Computed values

TiCoRhSi (Cmme) (1 + 1 superlattice) was studied in DFT-PBEsol, where its calculated energy gap equals 0.00 eV. the mercury zinc cadmium sulfide Hg2ZnCdS4 (#8) (1:1 superlattice) was studied in DFT-HSE06, where its calculated energy gap equals 1.36 eV.